First-principles data

Compound	System	Theory	Remark	Energy barrier with respect to the adsorbed state [eV]	ΔE‡ relative to the separated reactants [eV]
clean (0001) surface of ruthenium	reaction EtSH → SEt* + H* (by S-H scission; EtSH = ethanethiol), surface cell area 1.01 nm²	r2SCAN+rVV10	this method missed its lab check on barriers	0.18	-1.76